DFT results

vdW-DF3-opt1 predicts that MoPt2 (Immm) (remark: doubtful: it includes the strain energy of another functional's geometry) has an E_form of -0.39 eV atom⁻¹.

BEEF-vdW predicts that Al7 Co5 Pt2 (P2/m) has an E_form of -0.68 eV atom⁻¹.

HSE06 predicts that lanthanum diselenide (Immm) (remark: doubtful: it includes the strain energy of another functional's geometry) has an E_form of -1.94 eV atom⁻¹.

PBEsol+D3(BJ) predicts that a sheet of MgGeO3 (P21/m) (1 layer) (remark: doubtful: it includes the strain energy of another functional's geometry) has an E_form of -2.09 eV atom⁻¹.

MS-B86bl predicts that As2 Mg2 Pt5 (P4/mmm) has an E_form of -0.50 eV atom⁻¹.

PET-MAD-S 1.6 (machine-learned potential) gives Mo5 Ti4 (I4/mmm) an E_form of -0.12 eV atom⁻¹.

r2SCAN predicts that Co5 Cu2 (P3m1) (remark: doubtful: it includes the strain energy of another functional's geometry) has an E_form of 0.06 eV atom⁻¹.

MS0 gives Mg1 Pb6 S7 (C2/m) (remark: doubtful: it includes the strain energy of another functional's geometry) an E_form of -0.63 eV atom⁻¹.